Calculated properties

Task: estimate the r²SCAN+rVV10 result for monoclinic Bi₂O₅ in C2/c.
Answer: atomic volume 13 Å³/atom

Q: What does DFT (r2SCAN) give for monoclinic BaS₇ in C2?
A: The atomic volume is 29 Å³/atom.